methylated amorphous SiO2 (a model of SiOCH), with 2.8 Si-CH3 and 1.4 OH per nm², carrying the product of O-H* + Ru(EtCp)(dmpd) → O-Ru(EtCp)* + Hdmpd, reaction Ru(EtCp)* + H2 → RuH(EtCp)* + H* (with that H on an atom that held the fragment), 1.45 nm² cell, gas at 10 Pa
functional: transition-state theory on ωB97M-V//r²SCAN+rVV10
remark: not checked against measurements; one patch of a glass that a learned potential made; the precursor's own reaction is doubtful; the slab may have a lower form
Arrhenius activation energy of the reaction from the adsorbed state at 250 °C: 0.93 eV
common logarithm of the forward reaction rate coefficient (per second, from the adsorbed state) at 250 °C: 4.2
log10 of the reverse rate constant in s⁻¹ at 250 °C: 12.0
log10 of forward reaction events per site per second at 250 °C, disregarding the reverse reaction: -2.3